{"compound": "freestanding (110)-oriented ZrO2 thin film 8 cation layers thick, cut from the ferroelectric orthorhombic Pca2_1 phase", "system": "polar axis c, with 3 HF taken up on each face per 37 Å² cell", "method": "one-shot HSE06 on r2SCAN+rVV10 orbitals and geometries", "remark": "this method missed its lab check; sensitive to the arrangement of H; the k-mesh can miss a band edge", "ionization energy from the bulk VBM averaged over both surfaces [eV]": 8.61}
{"compound": "a free-standing (100) film of 6 cation layers cut from antipolar orthorhombic (Pbca) HfO2", "system": "indexed on a 10.0 × 5.2 × 5.0 Å cell, 2×1 cell, bare", "method": "r2SCAN+rVV10", "remark": "the same calculation in HSE06 missed its lab check; the k-mesh can miss a band edge", "ionization energy from the bulk VBM averaged over both surfaces [eV]": 8.68}
{"compound": "freestanding (010)-oriented Hf0.5Zr0.5O2 thin film 3 cation layers thick, cut from the ferroelectric orthorhombic Pca2_1 phase", "system": "polar axis c, Hf and Zr in alternate planes, bare", "method": "one-shot HSE06 on r2SCAN+rVV10 orbitals and geometries", "remark": "this method missed its lab check; it may have no barrier to the lower form; only metastable; the k-mesh can miss a band edge", "E_vac − E_VBM(bulk) on the side with the higher vacuum level [eV]": 8.65, "bulk-based ionization potential (IP) of the surface with lower E_vac [eV]": 8.51}